Relaxed structures from a DFT study of these cases:
- H2 adsorbed on hydroxylated monoclinic ZrO2(-111), with 4.5 bridging OH per nm², carrying the product of O-H* + Ru(EtCp)(dmpd) → O-Ru(EtCp)* + Hdmpd
- the reaction Ru(EtCp)* + H2 → RuH* + EtCpH on hydroxylated monoclinic ZrO2(-111), with 4.5 bridging OH per nm², carrying the product of O-H* + Ru(EtCp)(dmpd) → O-Ru(EtCp)* + Hdmpd
- the reaction Ru(EtCp)* + H2 → RuH(EtCp)* + H* (with that H on an atom that held the fragment) on hydroxylated monoclinic ZrO2(-111), with 4.5 bridging OH per nm², carrying the product of O-H* + Ru(EtCp)(dmpd) → O-Ru(EtCp)* + Hdmpd

They can include metastable forms and reference structures, such as a clean host or a free molecule. Learned potentials proposed many of the starting structures, and made any amorphous part.

A slab (C7H20O78RuZr36), relaxed in r2SCAN+rVV10 with the first 45 atoms held:
142
Lattice="11.9703 0 0 -4.9808 11.1149 0 0 0 30" pbc="T T F"
H 0.136 2.003 6.001
H 6.455 5.707 6.001
H 0.808 9.414 6
H 7.439 2.711 6.131
H 1.79 6.416 6.131
H -3.862 10.115 6.135
O -0.314 2.757 6.399
O 6.005 6.461 6.4
O 0.357 10.167 6.4
O 7.946 3.331 6.665
O 2.297 7.037 6.664
O -3.355 10.739 6.665
O 10.665 0.424 7.316
O 5.014 4.129 7.315
O -0.636 7.834 7.316
O 4.149 0.677 7.63
O 8.146 0.699 7.563
Zr 9.684 2.355 7.648
O -1.501 4.382 7.631
O 2.496 4.404 7.561
Zr 4.033 6.059 7.648
O -3.155 8.109 7.562
O 4.819 8.087 7.63
Zr -1.617 9.764 7.648
Zr 3.741 2.632 8.046
Zr -1.91 6.337 8.046
Zr 4.411 10.042 8.046
Zr 6.226 0.108 8.101
Zr 0.575 3.813 8.1
Zr 6.894 7.518 8.101
O 1.751 2.014 8.175
O 8.07 5.719 8.178
O 2.42 9.424 8.178
Zr 0.501 0.4 8.405
Zr 6.821 4.106 8.405
Zr 1.17 7.811 8.405
O 5.89 2.14 8.743
O 0.24 5.845 8.743
O 6.559 9.55 8.743
O -0.659 2.231 9.026
O 5.661 5.936 9.027
O 0.01 9.641 9.027
O 8.57 3.07 9.241
O 2.919 6.775 9.241
O -2.731 10.48 9.241
O 3.795 3.014 9.987
O -1.853 6.719 9.993
O 4.467 10.426 9.986
O 6.684 0.193 10.314
O 1.033 3.9 10.32
O 7.358 7.603 10.32
O 0.241 0.318 10.545
O 6.565 4.024 10.546
O 0.911 7.725 10.546
Zr 5.56 2.03 10.84
Zr -0.093 5.738 10.85
Zr 6.236 9.437 10.843
O 4.247 0.465 11.014
O -1.404 4.166 11.015
O 4.914 7.874 11.003
Zr -0.281 2.338 11.173
Zr 6.039 6.049 11.167
Zr 0.385 9.749 11.169
Zr 8.62 3.555 11.261
Zr 2.97 7.262 11.26
Zr -2.686 10.969 11.264
O 9.743 1.723 11.423
O 4.092 5.432 11.422
O -1.556 9.137 11.425
Zr 8.422 0.157 11.578
Zr 2.771 3.865 11.583
Zr -2.868 7.574 11.603
O 1.775 1.876 11.897
O 8.103 5.584 11.891
O 2.441 9.285 11.886
O 7.296 1.992 12.104
O 1.654 5.703 12.113
O -3.997 9.405 12.1
O 4.544 2.889 12.435
O 5.195 10.279 12.436
O -1.103 6.579 12.457
O -0.223 2.842 13.202
O 6.101 6.557 13.189
O 0.434 10.228 13.2
O 8.983 3.638 13.388
O 3.351 7.371 13.395
O -2.292 11.067 13.391
O 8.088 0.053 13.686
O 2.452 3.764 13.688
O -3.168 7.483 13.718
Zr 7.846 5.493 14.014
Zr 2.181 9.192 14.023
Zr 1.525 1.781 14.052
O 0.253 0.185 14.205
Zr 7.767 2.088 14.317
O 6.593 3.902 14.271
Zr 2.136 5.792 14.326
O 0.955 7.572 14.283
Zr 4.601 3.285 14.367
Zr -1.026 6.897 14.422
Zr -3.556 9.537 14.352
Zr 5.254 10.67 14.37
O 9.831 1.511 14.797
Zr -1.351 3.509 14.784
O 4.205 5.237 14.797
Zr 4.973 7.262 14.785
Zr -0.67 11.028 14.774
O 5.831 1.513 14.851
O 0.21 5.183 14.88
O -1.348 8.88 14.878
O 6.491 8.925 14.867
O 3.326 1.8 15.109
O -2.322 5.401 15.093
O 3.977 9.18 15.121
O 0.37 2.549 15.761
O 6.753 6.325 15.756
O 1.069 10.014 15.769
O -2.569 10.528 15.945
O 8.621 3.108 16.044
O 3.029 6.847 16.039
H 7.285 7.046 16.119
H 1.594 10.639 16.28
H 0.888 3.064 16.387
H 8.144 3.857 16.419
H 2.574 7.612 16.408
Ru -1.917 8.848 16.817
H 0.285 6.08 17.194
H -2.551 6.057 17.313
C -2.324 6.985 17.817
C 0.256 6.663 18.119
H 1.085 7.375 18.065
H 7.615 7.948 18.06
C -1.026 7.422 18.207
C -3.284 7.994 18.202
C -1.203 8.714 18.819
C -2.586 9.046 18.857
H 1.411 5.207 19.241
H -0.395 9.347 19.162
H -3.014 9.967 19.22
C 0.456 5.729 19.315
H -0.341 4.984 19.359
H 0.444 6.285 20.254

A slab (C7H20O78RuZr36), relaxed in r2SCAN+rVV10 with the first 45 atoms held:
142
Lattice="11.9703 0 0 -4.9808 11.1149 0 0 0 30" pbc="T T F"
H 0.136 2.003 6.001
H 6.455 5.707 6.001
H 0.808 9.414 6
H 7.439 2.711 6.131
H 1.79 6.416 6.131
H -3.862 10.115 6.135
O -0.314 2.757 6.399
O 6.005 6.461 6.4
O 0.357 10.167 6.4
O 7.946 3.331 6.665
O 2.297 7.037 6.664
O -3.355 10.739 6.665
O 10.665 0.424 7.316
O 5.014 4.129 7.315
O -0.636 7.834 7.316
O 4.149 0.677 7.63
O 8.146 0.699 7.563
Zr 9.684 2.355 7.648
O -1.501 4.382 7.631
O 2.496 4.404 7.561
Zr 4.033 6.059 7.648
O -3.155 8.109 7.562
O 4.819 8.087 7.63
Zr -1.617 9.764 7.648
Zr 3.741 2.632 8.046
Zr -1.91 6.337 8.046
Zr 4.411 10.042 8.046
Zr 6.226 0.108 8.101
Zr 0.575 3.813 8.1
Zr 6.894 7.518 8.101
O 1.751 2.014 8.175
O 8.07 5.719 8.178
O 2.42 9.424 8.178
Zr 0.501 0.4 8.405
Zr 6.821 4.106 8.405
Zr 1.17 7.811 8.405
O 5.89 2.14 8.743
O 0.24 5.845 8.743
O 6.559 9.55 8.743
O -0.659 2.231 9.026
O 5.661 5.936 9.027
O 0.01 9.641 9.027
O 8.57 3.07 9.241
O 2.919 6.775 9.241
O -2.731 10.48 9.241
O 3.792 3.006 9.995
O -1.849 6.731 9.995
O 4.464 10.43 9.977
O 6.679 0.198 10.304
O 1.038 3.897 10.332
O 7.352 7.585 10.308
O 0.245 0.325 10.541
O 6.566 4.025 10.547
O 0.912 7.72 10.542
Zr 5.554 2.03 10.845
Zr 6.238 9.432 10.835
Zr -0.101 5.745 10.869
O 4.242 0.463 11.033
O -1.405 4.175 11.013
O 4.917 7.871 11.024
Zr 0.397 9.741 11.129
Zr -0.276 2.339 11.171
Zr 6.044 6.044 11.17
Zr 8.62 3.565 11.256
Zr 2.975 7.248 11.255
Zr -2.692 10.951 11.283
O 9.742 1.739 11.417
O 4.087 5.42 11.411
O -1.538 9.144 11.448
Zr 8.427 0.169 11.564
Zr 2.772 3.856 11.6
Zr -2.865 7.579 11.606
O 1.78 1.855 11.917
O 8.111 5.593 11.896
O 2.456 9.279 11.862
O -4.001 9.395 12.041
O 7.3 1.999 12.1
O 1.654 5.697 12.129
O 5.206 10.324 12.409
O 4.545 2.878 12.459
O -1.097 6.609 12.477
O 0.49 10.282 13.146
O -0.213 2.851 13.194
O 6.088 6.493 13.193
O 8.988 3.657 13.389
O 3.343 7.362 13.395
O -2.353 11.039 13.487
O 8.1 0.053 13.669
O 2.446 3.737 13.711
O -3.159 7.495 13.728
Zr 7.839 5.496 14.026
Zr 2.223 9.177 14.002
Zr 1.521 1.774 14.062
O 0.235 0.189 14.345
Zr 7.799 2.102 14.309
O 6.594 3.892 14.296
Zr 2.11 5.781 14.339
O 0.94 7.604 14.296
Zr 4.596 3.268 14.398
Zr -3.631 9.481 14.429
Zr 5.228 10.663 14.351
Zr -1.044 6.977 14.464
O 6.368 8.857 14.664
Zr -0.54 11.019 14.677
O 5.868 1.506 14.841
O 9.831 1.523 14.795
Zr -1.341 3.551 14.772
O 0.18 5.206 14.832
O 4.185 5.21 14.797
Zr 4.959 7.253 14.781
O -1.39 9.053 14.93
O 3.345 1.71 15.133
O -2.326 5.446 15.097
O 3.945 9.191 15.146
O 1.146 10.046 15.719
O 0.364 2.596 15.772
O 6.732 6.331 15.758
O 8.648 3.127 16.043
O 3.013 6.837 16.033
H 1.685 10.691 16.188
H 7.257 6.969 16.259
O -3.349 9.725 16.349
H 0.16 1.859 16.358
H 8.162 3.863 16.43
H 2.576 7.608 16.409
Ru -1.817 8.661 16.927
H -0.293 6.122 17.196
H 8.866 5.581 17.305
C -0.695 6.977 17.725
H 0.974 8.466 17.669
C -0.006 8.183 18.014
C 8.944 5.968 18.322
C -2.009 7.057 18.329
H 7.968 6.377 18.597
C -0.885 9.012 18.79
H -1.684 4.395 18.985
C -2.102 8.301 19.024
H -0.66 10.012 19.129
H 8.579 4.038 19.248
C 9.328 4.831 19.273
H -2.959 8.651 19.581
H 9.417 5.189 20.3

A slab (H12O78RuZr36), relaxed in r2SCAN+rVV10 with the first 45 atoms held:
127
Lattice="11.9703 0 0 -4.9808 11.1149 0 0 0 30" pbc="T T F"
H 0.136 2.003 6.001
H 6.455 5.707 6.001
H 0.808 9.414 6
H 7.439 2.71 6.131
H 1.79 6.416 6.131
H -3.862 10.115 6.135
O -0.314 2.757 6.399
O 6.005 6.461 6.4
O 0.357 10.167 6.4
O 7.946 3.331 6.665
O 2.297 7.037 6.664
O -3.355 10.739 6.665
O 10.665 0.424 7.316
O 5.014 4.129 7.315
O -0.636 7.834 7.316
O 4.15 0.677 7.63
O 8.146 0.699 7.563
Zr 9.684 2.355 7.648
O -1.501 4.382 7.631
O 2.496 4.404 7.561
Zr 4.033 6.059 7.648
O -3.154 8.109 7.562
O 4.819 8.087 7.63
Zr -1.617 9.764 7.648
Zr 3.741 2.632 8.046
Zr -1.91 6.337 8.046
Zr 4.411 10.042 8.046
Zr 6.226 0.108 8.101
Zr 0.575 3.813 8.1
Zr 6.894 7.518 8.101
O 1.75 2.014 8.175
O 8.07 5.719 8.178
O 2.42 9.424 8.178
Zr 0.501 0.4 8.405
Zr 6.821 4.106 8.405
Zr 1.17 7.811 8.405
O 5.89 2.14 8.743
O 0.24 5.845 8.743
O 6.559 9.55 8.743
O -0.659 2.231 9.026
O 5.661 5.936 9.027
O 0.01 9.641 9.027
O 8.57 3.07 9.241
O 2.919 6.775 9.241
O -2.731 10.48 9.241
O 3.793 2.998 9.994
O -1.849 6.726 9.988
O 4.461 10.426 9.982
O 6.678 0.199 10.312
O 1.037 3.89 10.323
O 7.352 7.595 10.309
O 0.245 0.322 10.543
O 6.563 4.019 10.546
O 0.911 7.722 10.544
Zr 5.557 2.029 10.845
Zr -0.085 5.732 10.841
Zr 6.229 9.44 10.842
O 4.241 0.462 11.049
O -1.399 4.169 11.017
O 4.921 7.873 11.03
Zr -0.283 2.334 11.175
Zr 6.04 6.04 11.172
Zr 0.398 9.744 11.157
Zr 8.62 3.564 11.259
Zr 2.973 7.255 11.255
Zr -2.69 10.953 11.286
O 9.735 1.738 11.407
O 4.085 5.422 11.41
O -1.547 9.137 11.454
Zr 8.424 0.167 11.579
Zr 2.772 3.855 11.594
Zr -2.881 7.575 11.584
O 1.774 1.856 11.918
O 8.104 5.589 11.887
O 2.47 9.277 11.865
O 7.299 2.001 12.112
O 1.653 5.697 12.109
O -4.01 9.398 12.074
O -1.108 6.573 12.439
O 5.221 10.354 12.421
O 4.548 2.888 12.453
O -0.239 2.794 13.213
O 6.077 6.471 13.194
O 0.513 10.257 13.161
O 8.984 3.667 13.395
O 3.35 7.369 13.393
O -2.371 11.05 13.489
O 8.093 0.048 13.684
O 2.436 3.756 13.692
O -3.172 7.47 13.693
Zr 7.832 5.498 14.032
Zr 2.205 9.176 14.013
Zr 1.499 1.768 14.067
O 0.938 7.576 14.227
Zr 7.791 2.102 14.318
O 6.594 3.892 14.315
Zr 2.116 5.787 14.321
Zr 4.593 3.289 14.388
Zr -1.033 6.923 14.371
Zr -3.628 9.449 14.409
Zr 5.23 10.664 14.372
O 0.265 0.149 14.463
O 6.367 8.847 14.6
Zr -0.577 11.076 14.701
O 5.855 1.51 14.847
O 9.825 1.528 14.777
Zr -1.359 3.539 14.805
O 0.182 5.206 14.842
O 4.18 5.222 14.807
Zr 4.959 7.258 14.784
O -1.363 8.983 14.768
O 3.312 1.784 15.118
O -2.321 5.459 15.114
O 3.948 9.197 15.157
O 0.371 2.607 15.776
O 6.745 6.362 15.754
O 1.024 9.913 15.772
O 8.677 3.143 16.04
O 2.978 6.846 16.024
H 7.274 7.016 16.235
H 0.881 3.157 16.378
H 8.232 3.899 16.441
H 2.524 7.595 16.425
O -3.485 9.074 16.438
H 1.517 10.449 16.403
Ru -1.703 9.513 16.622
H -1.178 10.983 16.986
